DFT results

Calculations on the reaction C3H8(g) → CH(CH3)2* + H* (dissociative adsorption; CH(CH3)2 goes to the Si atom and H to the C atom) at an atom of a step's edge and a top atom bonded to it (bare Si and bare C) on otherwise H-covered 4H-SiC(000-1) with bilayer steps (2.62 nm² cell) with r2SCAN+rVV10 yield a C–Si distance for the bond formed in the reaction, in the product of 1.95 Å and a H–C distance for the bond formed in the reaction, in the product of 1.10 Å.
Calculations on the reaction C2H4(g) → C2H4* (addition to dangling bonds; one C atom bonds to each site) at the two atoms of one dimer (bare Si and bare Si) on clean Si(001)-(2×1) surface (2.36 nm² slab cell) with r2SCAN+rVV10 yield a d(C–Si) in the product (shorter of the two new bonds) of 1.93 Å and a longer of the two new C-Si bond distances in the product of 1.94 Å.